ScAsS (P4/nmm, #129) was studied in DFT (PBEsol), where its E_form equals -1.43 eV per atom. Sr3Zr2O7 (strontium zirconium oxide) (Cmc2_1, #36) (gap: G0W0) was studied in G0W0 from r2SCAN, where its calculated lowest direct QP bandgap (G0W0, before subtracting the exciton binding energy) equals 6.08 eV. Within r2SCAN meta-GGA, Cs2RbSbO3 (P21) is found to have a ρ of 4.73 g/cm^3, an E_hull (compound itself excluded from the hull) of 2 meV atom⁻¹ and a crystal binding energy relative to isolated atoms of 3.53 eV per atom. AlNaSeS (Pna2_1, #33) was studied in r2SCAN+rVV10, where its cell volume per atom equals 24.3 A^3/atom. ordered Hg0.5Zn0.5Te0.25Se0.75 (C2, #5) was studied in r2SCAN+rVV10, where its total magnetic moment per atom equals 0.00 μ_B/atom. copper(I) azide (Cmcm, #63) was studied in r2SCAN meta-GGA, where its calculated band gap equals 1.22 eV. In the lab, CuN3 (I41/a) shows a band gap of 4.17 eV. CsYSe4 (cesium yttrium selenide) (P4/nbm, #125) was studied in G0W0 from r2SCAN (with r2SCAN's spin-orbit coupling added), where its calculated minimum direct band gap (G0W0+SOC) equals 2.43 eV and its calculated E_g,dir − E_g (G0W0+SOC) equals 0.66 eV. Within r2SCAN meta-GGA, Pb2MgMoO6 (Pmn21) is found to have a total magnetic moment per atom of 0.00 μ_B/atom. Ac2O2Te (I4/mmm, #139) was studied in r2SCAN+rVV10, where its cell volume per atom equals 24.3 A^3/atom. NaKTeS2 (Cmc2_1, #36) was studied in r2SCAN+rVV10, where its E_form equals -0.89 eV per atom. Within DFT (PBEsol), BaHg2Pb2 intermetallic (I4/mmm, #139) is found to have a calculated band gap of 0.00 eV. Within HSE06 hybrid DFT, SrLuTcH6 (strontium lutetium technetium hydride) (F-43m, #216) is found to have a calculated direct gap E_g^dir of 3.24 eV. Within r2SCAN meta-GGA, La3Y3Ir2 (P21/m) is found to have a ρ of 7.49 g/cm^3, an E_hull (compound itself excluded from the hull) of 27 meV atom⁻¹, a crystal binding energy relative to isolated atoms of 5.35 eV per atom and a total density of states (TDOS) at E_F of 1.05 per eV per atom. Within r2SCAN meta-GGA, LiSc2NiC4 (lithium scandium nickel carbide) (Immm, #71) is found to have a cell volume per atom of 10.6 A^3/atom. NbAs (I41md) was studied in vdW-DF3-opt2, where its total magnetic moment per atom equals 0.00 μ_B/atom. Ba4PdHg3 intermetallic (Im-3m, #229) was studied in r2SCAN+rVV10, where its minimum principal-axis plasma energy ħω_p,min equals 4.42 eV, its solar absorptance of a flat surface equals 40 % and its localized surface plasmon resonance quality factor −ε_1/ε_2 at 800 nm equals 0.67.